DFT results

film of Zr₅Si₃ on gallium phosphide (001) by r²SCAN => interfacial energy γ 0.117 J/m^2
film of hafnium on boron arsenide (110) by r²SCAN => interfacial energy γ -1.19 J/m^2
Ho on BeTe(110) by r²SCAN => interfacial energy γ -2.17 J/m^2
WSi2 on Si(111) by r²SCAN => interfacial energy γ 1.73 J/m^2
film of dysprosium on Ga₂AsP(001) by r²SCAN => interfacial energy γ -3.53 J/m^2
film of titanium digermanide on silicon(111) by r²SCAN => interfacial energy γ 0.942 J/m^2
film of molybdenum disilicide on boron phosphide (110) by r²SCAN => interfacial energy γ 2.18 J/m^2
film of NiGa on In₂AsP(110) by r²SCAN => interfacial energy γ 0.920 J/m^2
Hf3Si2 on CdSe(10-10) by r²SCAN => interfacial energy γ -0.112 J/m^2
film of ytterbium on germanium(001) by r²SCAN => interfacial energy γ -2.02 J/m^2
film of hafnium nitride on silicon(001) by r²SCAN => interfacial energy γ 1.31 J/m^2
film of titanium digermanide on AlGaSb₂(110) by r²SCAN => interfacial energy γ 1.13 J/m^2
film of BaGe₆ on silicon(110) by r²SCAN => interfacial energy γ 0.407 J/m^2
Ru on InAlAs2(110) by r²SCAN => interfacial energy γ 1.10 J/m^2
Ti on InAs(001) by r²SCAN => interfacial energy γ -0.983 J/m^2
Au on Cd2SeTe(110) by r²SCAN => interfacial energy γ 0.664 J/m^2
film of ruthenium dioxide on beryllium telluride (110) by r²SCAN => interfacial energy γ -3.97 J/m^2
film of niobium carbide on indium arsenide (110) by r²SCAN => interfacial energy γ 1.01 J/m^2
film of niobium-germanium on silicon(111) by r²SCAN => interfacial energy γ 0.103 J/m^2
film of beryllium on indium phosphide (110) by r²SCAN => interfacial energy γ 1.65 J/m^2
Pt2Ge on GaP(001) by r²SCAN => interfacial energy γ 0.499 J/m^2
film of Zr₅Si₃ on beryllium telluride (001) by r²SCAN => interfacial energy γ 0.655 J/m^2
film of tantalum disilicide on indium arsenide (001) by r²SCAN => interfacial energy γ 1.48 J/m^2
CoSi2 on Si(110) by r²SCAN => interfacial energy γ 1.08 J/m^2